formula; symmetry; method; calculated band gap [eV]
Ga2InN5Sc2; C2/m; HISS; 3.8